Simulation summary

Si-O bond breaking by H₃PO₄(aq) in SiO₂ modeled as a Si(OH)₂F-OSiH₃ cluster, microsolvated by 2 extra waters, 1 mol/L etchant, associative route by ωB97M-V/SMD//B3LYP-D4 (remark: this method missed its lab check) => electronic energy of the reactant complex relative to the isolated reactants -47.7 kJ/mol, electronic energy of the first transition state (Si-O bond formation) relative to the separated reactants -30.2 kJ/mol, electronic energy of INT1 (adduct) relative to the isolated reactants -43.6 kJ/mol, second-step (H transfer) transition-state electronic energy relative to the reactants at infinite separation -8.2 kJ/mol, electronic energy change on forming the second intermediate (an adduct) from the isolated reactants -13.4 kJ/mol, electronic energy of the silicon–oxygen bond cleavage transition state (TS3) referenced to the infinitely separated reactants -10.8 kJ/mol
gas-phase dissociative ionization e⁻ + AsCl2(hmds) → AsCl(hmds)⁺ + Cl + 2 e⁻, hmds: bis(trimethylsilyl)amido by ωB97M-V//ωB97X-D3(BJ) (remark: not checked against measurements) => thermodynamic energy threshold E_thr at 0 K 9.95 eV
intermediate in the gas-phase ligand-exchange reaction MoF₅ + Al(N(CH₃)₂)3 → Mo(N(CH₃)₂)F₄ + Al(N(CH₃)₂)2F, doublet (S = 1/2), with the breaking bond not yet broken and the forming bond already formed by PW6B95-D3(BJ)//ωB97X-D3(BJ) (remark: not checked against measurements) => ΔH(298 K) relative to separated reactants -211.1 kJ/mol
the reaction Ir(EtCp)(cod)* → Ir(cyclo[C(CHCH3)CHCHCHCH])(cod)* + H* on Ir(111) precovered with 5.6 CO per nm², 1.61 nm² cell, cod: 1,5-cyclooctadiene by harmonic transition-state theory on RPBE//rev-vdW-DF2 (remark: the barrier may be too high, as the path starts above the reactants' lowest state; any barrier to entering the layer is left out; only an estimate, as no saddle converged; may be too fast, as any rise to the separated fragments isn't counted) => log10 of the reactive uptake coefficient at 300 °C, excluding site blocking by the layer -22.2
4H-silicon carbide, Ga_Si-O_C pair, 4H polytype, charge 0, spin 1/2, on the hexagonal site of Si and the quasi-cubic site of C, about C1 symmetry, nucleus: O with 2 Si at 1.76 Å and 1 Ga at 2.15 Å, part of the defect, 2.45 Å from the atom with the most spin by DD-PBE0 on HSE06 geometries (remark: the sign means little, as η is near 1) => quadrupolar coupling constant χ of oxygen-17 -3.89 MHz
NO adsorbed on Mo(110) with a precoverage of 2.9 (CH₃)₃CN nm⁻², 1.75 nm² of surface per periodic cell by RPBE//rev-vdW-DF2 (remark: the same calculation in rev-vdW-DF2 missed its lab check on clean surfaces) => adsorption energy, with more negative values meaning stronger binding -2.75 eV
titanium disilicide (TiSi₂) (space group Fddd), Zr randomly substituted for Ti, 6.2 defects per 100 lattice sites, i.e. 19% of the Ti sublattice, static lattice, directionally averaged by r2SCAN + Kubo-Greenwood on PBEsol geometries (remark: the extrapolation to zero broadening is over 20% unsure; unreliable and perhaps mostly an artifact, as the method gives even the perfect crystal a sizable resistivity) => residual electrical resistivity 3.4 micro-ohm cm, ρ_res/c (c = defect concentration) 0.55 μΩ cm per % of sites
HfO₂(1̄11) (monoclinic phase), bare surface modified by O → S exchange at 0.8 nm⁻², recoil ejection of S from the surface, PKA: outermost S with 3 S–Hf bonds to the surface, E_PKA = 8.819 eV, direction: outward normal, cell: 1.31 nm², temperature: 0 K, one trajectory by r2SCAN molecular dynamics => outward z-displacement of S at time 7.54 fs 0.54 Å, outward z-displacement of S at time 15.91 fs 1.07 Å, outward z-displacement of S at time 24.18 fs 1.51 Å, outward z-displacement of S at time 36.7 fs 2.04 Å, outward z-displacement of S at time 52.91 fs 2.56 Å, outward z-displacement of S at time 70.91 fs 3.06 Å
Hf(NMe2)4 adsorbed on GaN(10-10), with one OH on each top Ga and one H on each top N, molecular adsorption, coverage 1.01 nm⁻² by RPBE-D3//r2SCAN+rVV10 (remark: not checked against measurements; at best metastable, as a reacted form is lower in r2SCAN+rVV10) => Ead (negative values indicate attraction to the surface) -1.23 eV
clean RuO₂(110) surface with an adsorbed Pd_5 cluster, no reaction with the surface by PBEsol (remark: the same calculation in r2SCAN+rVV10 missed its lab check; the slab's magnetism may be an artefact) => relative energy of the upright or heaped isomer with respect to the flat-lying isomer -0.82 eV
amorphous In-Ga-Zn oxide (In:Ga:Zn = 1:1:4), Zn atom (bonded to 4 O at 1.90 to 2.15 Å), defect-free, quenched sample 6 by LAK on r2SCAN geometries (remark: such values missed their lab check; a learned potential made the glass) => ⁶⁷Zn quadrupole coupling C_Q (eQV_zz/h) -30.5 MHz
complex of InH₂F with SiH₃F formed when InHF₂ and SiH₄ exchange ligands in the gas phase, S = 0 by ωB97X-D3(BJ) => In–F separation for the bond that undergoes scission in the reaction 2.37 Å, Mayer bond order of the In–F bond broken in the reaction 0.15, Si–H separation for the bond that undergoes scission in the reaction 4.27 Å, Mayer bond order of the Si–H bond broken in the reaction 0.00, r_In–H (bond formed during the reaction) 1.70 Å, In-H MBO (bond formed on reaction) 0.95
non-crystalline In-Ga oxide of metal composition In:Ga = 2:1, Ga atom (bonded to 4 O at 1.81 to 1.90 Å), defect-free, melt-quenched sample 6 by LAK on r2SCAN geometries (remark: such values missed their lab check; a learned potential made the glass) => ⁷¹Ga quadrupolar coupling constant C_Q 19.6 MHz
V_O defect in the interface region of a-Hf₀.₅Zr₀.₅O₂ on a-SiO₂, 1.2 Å from interface 1 on the amorphous Hf₀.₅Zr₀.₅O₂ side by TASK (remark: one site in one model; a metastable level in HSE06; a nearby site is lower; a lower state of another sort isn't counted; a lower structure may be missing; the same calculation in HSE06 missed its lab check) => trap energy ET − EV for the +2/+1 transition, with respect to the a-Hf₀.₅Zr₀.₅O₂ valence band 3.79 eV
α-cristobalite SiO₂(101) slab bearing 4.9 single silanols (≡Si-OH) per square nanometer of surface, band of the Hf-O stretch of OH bonded to Hf (mixed with the bend of OH bonded to Hf; the 3rd highest in wavenumber of 3 such; 2 modes per cell) at the reacting site before the step Hf-O-H* + SiH(NMe2)3 → Hf-O-SiH(NMe2)2* + HNMe2 (earlier: HfCl4 binds at O-H and loses Cl as HCl, then H2O replaces the grafted group's Cl with OH, releasing HCl (three times)), cell covering 1.6 square nanometres by PBEsol (remark: not checked against measurements) => infrared intensity I⊥ (per cell, field perpendicular to the surface plane) 2.5 km/mol
Ni2Al3 (space group P-3m1), Cu migration by the vacancy mechanism, on Al's site, paired with a vacancy of Al by RPBE on r2SCAN geometries (remark: the same calculation in r2SCAN missed its lab check) => extrinsic diffusion activation energy (fixed vacancy concentration) 0.90 eV
bare β-Si3N4(0001), F atom (bonded to C; one of 3 alike) of intact adsorbed CF4, coverage 0.67 per nm² by r2SCAN ΔSCF on r2SCAN+rVV10 geometries (remark: not checked against measurements; the surface is metastable, as it has a lower form; at best metastable, as a reacted form is lower; less sure, as electrons probably drifted into a level that the hole pulls down) => F 1s binding energy minus that of F bonded to C in gaseous CF₄ 0.41 eV, final-state contribution to the F 1s core-level shift relative to F bonded to C in gas-phase CF₄ -1.18 eV
C-type scandium oxide, Al_Sc-V_O pair, charge 0, on the Sc site with 6 O at 2.12 Å, atom: O with 1 Al at 1.97 Å and 3 Sc at 2.10 to 2.16 Å, 2.0 Å from the defect by HSE06 ΔSCF on r2SCAN geometries (remark: such values missed their lab check) => O 1s core-electron binding energy shift (ΔCEBE) relative to the pristine lattice -0.08 eV
non-crystalline Ga-Zn oxide of metal composition Ga:Zn = 1:1, O atom (bonded to 1 Ga and 3 Zn at 1.91 to 2.08 Å), defect-free, melt-quenched sample 7 by r2SCAN with semicore states (remark: such values missed their lab check; a learned potential made the glass) => oxygen-17 quadrupolar coupling C_Q 1.66 MHz
P at the coincidence interface of Mo(110) with N-terminated WC-type TaN(0001), one solute atom per 1.05 nm², matched at 15:14 surface cells, rotated by 0.4°, TaN strained by 1.4% and -0.7% by r2SCAN (remark: not checked against measurements; an idealized interface, with no sites tried inside the TaN; the fracture surfaces are metastable) => free-surface segregation energy of a solute from a substitutional site in bulk Mo to the TaN fracture surface (negative if bound) -1.49 eV
a single Pt adatom on monolayer WSe2 under 3% of biaxial tension by HSE06//r2SCAN+rVV10 (remark: the same calculation in r2SCAN+rVV10 missed its lab check on barriers) => activation energy for adatom hopping along the easiest direction 0.735 eV
gas-phase dissociation Sb(SiMe3)Cl2 → SbCl2 + SiMe3 by ωB97M-V//ωB97X-D3(BJ) (remark: not checked against measurements) => energy required to break the bond at T = 0 K 2.61 eV
bare Ta(110), surface Ta atom (bonded to 10 Ta, and to 2 C of the adsorbate; 0.1 Å above the adsorbate-free surface's top heavy atom) beside intact adsorbed HfCp(NMe2)3, coverage 0.81 per nm² by r2SCAN on r2SCAN+rVV10 geometries (remark: partly dissociated, with a bond stretched by over 18%) => atoms-in-molecules (AIM) charge on Ta in the ground state 0.18 e, Bader charge on Ta in the core-hole state, including the charge of the hole -0.52 e
amorphous In-Ga oxide (In:Ga = 1:5), O atom (neighbours Ga at 1.77 Å (which has 4 O), Ga at 1.80 Å (4 O); 2.2 Å from the defect) at an O vacancy (charge +2; the missing O was bonded to 1 In and 2 Ga; nearest metals Ga at 2.0 Å, In at 2.4 Å, Ga at 2.5 Å, Ga at 3.4 Å and Ga at 3.7 Å), 1 eV broadening, energy scale calibrated to ZnO's measured peak by r2SCAN with half a core hole (remark: such values missed their lab check; a learned potential made the glass; the structure isn't a minimum in HSE06; includes a lasting rearrangement of the glass) => O K-edge absorption threshold (taken at a cross-section of 0.25 Mb) 531.39 eV, O K-edge XAS centroid (528–548 eV) 538.92 eV, position of the 1st of 4 absorption peaks at the O K edge 533.3 eV, energy position of oxygen K-edge XANES peak 2 of 4 536.0 eV, O K-edge absorption peak energy (3rd of 4 peaks) 541.4 eV, location of the 4th of 4 maxima in the O K-edge absorption cross-section 543.5 eV